Simulation summary

1. FeGa intermetallic (Pm-3m, #221), lead incorporated on the gallium sublattice, substituted fraction x = 1/16: r²SCAN (remark: doubtful) substitutional energy 2.02 eV
2. In5AlAs6 (indium aluminum arsenide) (P3m1, #156), lead incorporated on the indium sublattice (site 1 of 5), substituted fraction x = 1/15: PBE+D3 (remark: doubtful: it includes the strain energy of another functional's geometry) substitutional energy 1.06 eV